Simulation summary

Within HSE06, C10H12N2 (Cc, no. 9) is found to have a theoretical band gap of 3.84 eV. Within r²SCAN, GaIn2Ba (Amm2, no. 38) is found to have a theoretical band gap of 0.00 eV. LaAgO2 (P63/mmc) was studied in HSE06, where its theoretical band gap equals 4.24 eV. Within r²SCAN, Ga9Sc2Ca (P4/mmm, no. 123) is found to have a theoretical band gap of 0.00 eV.